First-principles data

| Formula | Case | Method | Remark | Segregation energy E_seg, referenced to the lowest-energy site in bulk Mo (negative means segregation is favorable) [eV] |
|---|---|---|---|---|
| asymmetric high-angle grain boundary in bcc Mo, Σ33 (-2 -13 5)/(-3 -3 2), 33.6°, with interstitial O impurity | ML-potential energy ranking 57 of 90 (1 = lowest energy), solute loading 0.72 atoms per nm² | PBEsol | not checked against measurements | -0.86 |